LC-ωPBE-D3(BJ)/SMD//B3LYP-D4 predicts that H₃PO₄-mediated Si–N bond hydrolysis in Si(OH)₃–NHBH₂ (SiBN cluster model) in water (extra explicit H2O: 3, etchant: 1 mol/L, pathway: direct, no adduct) (remark: this method missed its lab check; ωB97M-V's Si-N barriers are far below those from measured etch rates) has a largest free energy barrier at 25 °C measured from the reactants or any preceding minimum of 95.7 kJ/mol and a log10(k_Eyring/s⁻¹) per bond at 25 °C with 1 mol/L etchant of -4.0.